* vanadium pentoxide [C2/m], O 1s core level: HSE06 core-electron binding energy (CEBE) measured from the VB top 526.59 eV
* Sc2Ti2O7 [C2/m], Sc 2p core level, reference: scandium, in space group 194: r²SCAN core-electron binding energy (CEBE) measured from the VB top 398.55 eV, ΔBE 0.25 eV, core-level shift in the initial-state approximation -2.40 eV, final-state contribution to the core-level shift 2.65 eV
* AlIn7Sb8 [F-43m], In 3d5/2 core level: HSE06 core-electron binding energy (CEBE) measured from the VB top 441.47 eV
* spinel zinc gallate [Fd-3m], O 1s core level: HSE06 core-electron binding energy (CEBE) measured from the VB top 526.82 eV
* InCdAgS3 [Cm], In 3d5/2 core level: HSE06 core-electron binding energy (CEBE) measured from the VB top 441.67 eV
* Ga7InAs8 [F-43m], As 3d5/2 core level: HSE06 core-electron binding energy (CEBE) measured from the VB top 40.03 eV
* Ga7AlSb8 [F-43m], Ga 2p core level, reference: gallium, in space group 64: r²SCAN core-electron binding energy (CEBE) measured from the VB top 1116.80 eV, ΔBE 0.40 eV, core-level shift in the initial-state approximation -0.01 eV, final-state contribution to the core-level shift 0.41 eV
* hafnium germanate [I41/a], O 1s core level, reference: IrO2, in space group 136: r²SCAN core-electron binding energy (CEBE) measured from the VB top 528.47 eV, ΔBE -1.53 eV, core-level shift in the initial-state approximation -3.38 eV, final-state contribution to the core-level shift 1.85 eV
* strontium indate [Pnma], In 3d5/2 core level: HSE06 core-electron binding energy (CEBE) measured from the VB top 439.17 eV
* Sr3SiO [Pnma], Sr 3d core level, reference: strontium, in space group 225: r²SCAN core-electron binding energy (CEBE) measured from the VB top 133.38 eV, ΔBE -0.82 eV, core-level shift in the initial-state approximation -1.34 eV, final-state contribution to the core-level shift 0.52 eV
* Al4Sb3As [P-43m], As 3d core level, reference: arsenic, in space group 166: r²SCAN core-electron binding energy (CEBE) measured from the VB top 40.44 eV, ΔBE -1.26 eV, core-level shift in the initial-state approximation -1.68 eV, final-state contribution to the core-level shift 0.41 eV
* MoInMgO4 [Imma], Mg 2p3/2 core level: HSE06 core-electron binding energy (CEBE) measured from the VB top 49.49 eV
* strontium zinc oxide [Pnma], Sr 3d core level, reference: strontium, in space group 225: r²SCAN core-electron binding energy (CEBE) measured from the VB top 131.46 eV, ΔBE -2.74 eV, core-level shift in the initial-state approximation -4.36 eV, final-state contribution to the core-level shift 1.62 eV
* tetragonal BaTiO3 [P4mm], Ba 3d core level, reference: barium, in space group 229: r²SCAN core-electron binding energy (CEBE) measured from the VB top 777.39 eV, ΔBE -3.11 eV, core-level shift in the initial-state approximation -4.85 eV, final-state contribution to the core-level shift 1.74 eV
* gadolinium aluminum garnet [Ia-3d], O 1s core level, reference: IrO2, in space group 136: r²SCAN core-electron binding energy (CEBE) measured from the VB top 528.05 eV, ΔBE -1.95 eV, core-level shift in the initial-state approximation -4.14 eV, final-state contribution to the core-level shift 2.19 eV
* TiLa2O5 [Pnma], O 1s core level, reference: IrO2, in space group 136: r²SCAN core-electron binding energy (CEBE) measured from the VB top 527.60 eV, ΔBE -2.40 eV, core-level shift in the initial-state approximation -3.70 eV, final-state contribution to the core-level shift 1.30 eV
* In7GaP8 [F-43m], Ga 2p3/2 core level: HSE06 core-electron binding energy (CEBE) measured from the VB top 1113.64 eV
* CsFe2S3 [Cmcm], S 2p3/2 core level: HSE06 core-electron binding energy (CEBE) measured from the VB top 160.12 eV
* bismuth metasilicate [Cmc21], Si 2p3/2 core level: HSE06 core-electron binding energy (CEBE) measured from the VB top 99.26 eV
* silver indium sulfide [Pna21], In 3d core level, reference: indium, in space group 139: r²SCAN core-electron binding energy (CEBE) measured from the VB top 444.21 eV, ΔBE 0.31 eV, core-level shift in the initial-state approximation -0.60 eV, final-state contribution to the core-level shift 0.91 eV
* n = 3 Ruddlesden-Popper Ti3Ca4O10, Ca 2p core level, reference: calcium, in space group 225: r²SCAN core-electron binding energy (CEBE) measured from the VB top 343.79 eV, ΔBE -2.41 eV, core-level shift in the initial-state approximation -4.75 eV, final-state contribution to the core-level shift 2.34 eV
* Mn4Si7 [P-4c2], Mn 2p core level, reference: ferromagnetic MnP, in space group 62: r²SCAN core-electron binding energy (CEBE) measured from the VB top 638.27 eV, ΔBE -0.43 eV, core-level shift in the initial-state approximation -0.66 eV, final-state contribution to the core-level shift 0.23 eV
* GaIn3N4 [Cm], N 1s core level: HSE06 core-electron binding energy (CEBE) measured from the VB top 394.51 eV
* WY6O12 [R-3], O 1s core level: HSE06 core-electron binding energy (CEBE) measured from the VB top 526.25 eV